| Formula | Space group | System | Theory | Remark | Result |
|---|---|---|---|---|---|
| Ca5Zn4Ge | - | (110) slab, about 10 Å thick (on the ordered crystal's own axes) | r2SCAN meta-GGA | - | DOS near EF (about ±0.2 eV) 0.675 states/eV per atom |
| BaSr2Ag6 | P6/mmm | (10-10) surface plane, 7.1 Å film | DFT-LDA | - | DOS near EF (about ±0.2 eV) 0.348 states/eV per atom |
| Ti3Ta4NbC4 | P3m1 | Hf on the Nb site (HfNb), 1 in 4 | r2SCAN meta-GGA | - | DOS near EF (about ±0.4 eV) 0.621 states/eV per atom |
| Cd6SeTe5 | R3 | Cu substituting for Cd (site 4 of 4), 1 in 12 | PBE0 | - | calculated occupied-unoccupied gap 0.000 eV |
| Au4Cu | I4/mmm | neutral Au vacancy (next to 8 Au and 4 Cu), 25-atom cell, Au-rich | DFT (PBEsol) | - | formation energy 1.0 eV |
| BaZnGa | P63/mmc | (11-20) surface plane, 8.7 Å film | r2SCAN meta-GGA | - | surface energy per unit area 0.7 J/m^2 |
| Mn5CuGe2 | Amm2 | - | HSE06 hybrid DFT | - | magnetization M 2.7 μB per atom |
| Ta6Mo | I4/mmm | Sn on the Ta site (SnTa) (site 2 of 3), 1 in 30 | HSE06 hybrid DFT | - | substitution energy E_sub -0.6 eV |
| Ba3Sr | P-6m2 | Cs on the Ba site (CsBa) (next to 12 Ba), 1 in 27 | r2SCAN meta-GGA | - | DOS near EF (about ±0.4 eV) 1.685 states/eV per atom |
| Ru8PbB9 | R3m | close pair | r2SCAN meta-GGA | - | DOS near EF (about ±0.4 eV) 0.291 states/eV per atom |
| Mg3WPt12 | P4/mmm | neutral Pt monovacancy (VPt) (site 2 of 5), 32-atom cell, from the pure elements | SevenNet-0 (machine-learned potential) | - | formation energy 1.0 eV |
| YScIn2N4 | Cmmm | neutral Sc-on-Y antisite defect (ScY), 32-atom cell | HSE06 hybrid DFT | - | calculated max. energy gap near EF 0.941 eV; calculated occupied-unoccupied gap 0.941 eV |
| Zr5Ru4Cu | P4/mmm | (1 1 0) surface plane, 9.1 Å film | HSE06 hybrid DFT | - | work function 4.2 eV |
| Fe4Pt5Ni | P4/mmm | Zn on the Fe site (ZnFe) (site 2 of 2), 25% Zn | PBEsol+DMFT | - | maximum dynamically screened moment of a d shell in the paramagnetic state 2.619 μB; maximum instantaneous local moment of a d shell 2.838 μB |
| Y6Sb2AsTe3 | P-1 | neutral Te vacancy (site 2 of 2), 36-atom cell | mBEEF | - | DOS near EF (about ±0.4 eV) 0.383 states/eV per atom |
| alpha-chromium | - | (3 1 1) surface plane, 11.5 Å film | r2SCAN meta-GGA | - | average nearest-neighbour interatomic distance 2.330 Å; slab thickness between the outermost nuclei 10.64 Å; shortest interatomic distance 2.132 Å |
| tin disulfide | R-3m | Mg on the Sn site (MgSn) (site 1 of 2), 1 in 12 | r²SCAN+rVV10 | - | lattice parameter along the a axis 3.657 Å; c-axis lattice parameter 53.00 Å; doped-site bond distance d_avg, averaged over the 6 nearest neighbours 2.584 Å; change in average atomic volume -1.504 % |
| Sr2AsCl | R-3m | (11-20) surface plane, 4.5 Å film | HISS | - | ionization potential 4.0 eV |
| YNi4Zn8 | C2/m | Co on the Ni site (CoNi), 1 in 8 | DFT (PBEsol) | - | substitution energy E_sub 0.5 eV |
| TiCo2Si | - | (110) slab, about 8 Å thick, with Ni for the outermost Co | r2SCAN meta-GGA | doubtful | maximum atom-resolved spin moment 1.187 μB |
| CaTlTeI | R3m | 2D form, 3 layers | HISS | doubtful | work function 6.6 eV |
| RhAsTe | - | (001) slab, about 12 Å thick | DFT (PBEsol) | - | lattice parameter along the a axis 6.150 Å; cell length b 6.150 Å; average nearest-neighbour interatomic distance 2.477 Å; thickness excluding van der Waals radii 10.79 Å |
| CaMg2InO | P4/mmm | - | r²SCAN+D3(BJ) | doubtful: the cell and its end members may not have kept one structure | ΔE_mix vs. Pm-3m Ca3InO and Pm-3m Mg3InO 21.47 meV/atom |
| Ga5AlN6 | Pm | neutral N monovacancy (VN) (site 6 of 6), 24-atom cell | PBEsol+D3(BJ) | - | calculated max. energy gap near EF 1.593 eV; calculated occupied-unoccupied gap 0.000 eV |